DFT results

crystal; symmetry; system; method; remark; E_form [eV per atom]
CoRhAs2S2; P21; -; LDA; -; -0.70
Cd3Zn3S4Se2; No. 8; -; PET-OMat-S (machine-learned potential); -; -0.69
CaInGaF6; No. 149; -; SevenNet-0 (machine-learned potential); -; -2.81
MnIrCoAl; No. 216; -; LDA; doubtful: it includes the strain energy of another functional's geometry; -0.38
Sc4CoSb; No. 15; -; r²SCAN+rVV10; -; -0.53
Nb2Pt; I4/mcm; -; r2SCAN; -; -0.45
Hf2ZrTaS8; No. 12; two-dimensional crystal, 1 layer; r²SCAN+D3(BJ); -; -1.62
ordered Zn0.5Cd0.5N6; No. 1; -; PBEsol+D3(BJ); doubtful: it includes the strain energy of another functional's geometry; 0.34
SrMg2CrN4; No. 31; -; SevenNet-0 (machine-learned potential); -; -0.78
Ti6AsPO; No. 8; -; LDA; doubtful: it includes the strain energy of another functional's geometry; -1.38
MgAgBi; No. 129; -; r2SCAN; -; -0.12
Ti4ZnN3; No. 194; -; HSE06; -; -1.49